Calculated properties

PBE+U run on GdFeCo3B [P6/mmm] finished: volume per atom = 12.7 Å³ per atom
PET-MAD-S 1.6 (machine-learned potential) run on K6ZnTe4 [P63mc] finished: ΔHf = -1.19 eV/atom